Simulation summary

| formula | space group | case | functional | result |
|---|---|---|---|---|
| monoclinic Zr7CN6 | C2/m | neutral Vac_{Zr} (site 3 of 4), supercell of 42 atoms | PBEsol | density of states within about 0.4 eV of the Fermi level 0.275 states/eV per atom |
| rhombohedral Y3Se2 | R-3m | neutral Vac_{Y} (3-fold site), 35-site supercell, μ_Y at the Y-rich limit | PBEsol | formation energy 2.1 eV |